gas-phase reaction Ca(EtCp)2 → Ca(EtCp) + EtCp | PBE0-D3(BJ) | shortest Ca-C separation between the reactant's central atom and its leaving ligand: 2.603 angstrom | longest calcium-carbon distance to the departing ligand in the reactant: 2.618 angstrom | summed Wiberg-Mayer bond order to the departing ligand: 0.37 | net charge on the dissociating ligand in the undissociated reactant from Bader analysis: -0.75 e | electronic dissociation energy with fragments kept at their geometries in the reactant: 407 kJ/mol